First-principles data

crystal	system	functional	remark	energy of the final state relative to the neutral site alone and HCl in the gas [eV]
near-interface V_O in a HfO2/SiO2/Si(001) heterostructure	0.3 Å into the Si from interface 1, the upper (001) face of Si against SiO2, total charge 0, reaction: among the atoms of Si-Si + HCl, a step that breaks Si-Si, Hf-Cl and O-H and forms Si-H, Si-Cl and Si-H	HISS	one path at one site in one model; an end point may not be fully relaxed; the path dips below its end; not checked against measurements	0.21